DFT results

reaction CHCHC* → CHC* + CH* on Al/Cu-terminated η2-CuAl(001) (axes b < c < a) by harmonic transition-state theory on RPBE//rev-vdW-DF2 (remark: the surface itself rearranges; a much lower path may exist) -> log10 k_fwd (s⁻¹) at 200 °C -4.5, log10 k_fwd (s⁻¹) at 300 °C -1.4, log10 k_fwd (s⁻¹) at 400 °C 0.7, 300 °C reverse rate constant per site at unit coverages, log10(k/s⁻¹) 0.4
AlN(0001) with 0.75 F per top-layer Al atom, surface Al atom (bonded to 3 N; 2.1 Å below the adsorbate-free surface's top heavy atom) beside reacted InMe3 (split into C2H6In (on Al and F) and CH3 (on Al)), adsorption density 1.00 nm⁻² by r2SCAN ΔSCF on r2SCAN+rVV10 geometries (remark: its lab check passed, but had no case like this; the slab has an unscreened polarization field; the slab's own field lowers the top's lines by roughly 0.55 eV against the substrate's; other products may be lower) -> Al 2p3/2 CLS relative to the substrate component 0.62 eV, initial-state component of the Al 2p3/2 binding energy shift with respect to the substrate line 0.44 eV
4H-SiC (space group P63mc), substitutional B impurity at the C site adjacent to a substitutional Cl impurity at the C site, ground-state structure at each charge state q by HSE06 hybrid DFT (remark: not checked against measurements) -> minimum eigenvalue of the elastic dipole tensor P(q = +1), electron chemical potential at the VBM (positive for a defect that expands the host) 20.2 eV, intermediate principal value of the force dipole tensor (elastic dipole, positive for dilation of the crystal) in the +1 charge state, EF at the valence band top 24.0 eV, largest principal elastic dipole component, q = +1, Fermi level referenced to and set at the VBM (positive sign for lattice dilation) 24.7 eV
ferroelectric LiNbO3, substitutional Pd impurity at the Nb site by r2SCAN meta-GGA (remark: this charge state isn't settled) -> nearest-neighbour Pd–O distance, charge state +4 1.92 Å, magnitude of the Pd displacement from its lattice site for defect charge +4 0.56 Å